| compound | system | theory | remark | defect level (+5/0) above EV of a-InGaZnO4 [eV] | defect level (+4/0) above EV of a-InGaZnO4 [eV] |
|---|---|---|---|---|---|
| V_O + N near the interface of a-SiO2 on a-InGaZnO4 | 1.3 Å from interface 1 on the amorphous InGaZnO4 side | HSE | one site in one model; the glass itself may hold the carrier; the passivant doesn't stay bonded at the defect; includes a wider rearrangement of the stack; an unsure charge correction; this method missed its lab check | 1.95 | 1.93 |